Simulation summary

With HSE06 hybrid DFT, we obtain for a regular Si-Si bond with added O near the interface of nitrided SiO2 on Si(001) (1.2 angstroms inside the silicon from interface 1) (remark: one site in one model; not checked against measurements) a ΔE_rxn for passivation (ref. molecular O2, EF at Si midgap, neg. = exothermic) of -4.31 eV and a passivation reaction energy (negative if exothermic) from H2O, releasing H2 (Fermi level at mid-gap of Si) of -1.69 eV.